Crystal; Symmetry; Case; Method; Remark; Thermodynamic transition level ε(+1/0) relative to the valence band maximum under -2% biaxial strain in the (001) plane [eV]
hexagonal La₂O₃; P-3m1, no. 164; F–Zr complex (FO–ZrLa), in its lowest form at each charge; HSE06 hybrid DFT; "the supercell may bias an open shell's anisotropy; it may have changed its form; not checked against measurements"; 4.739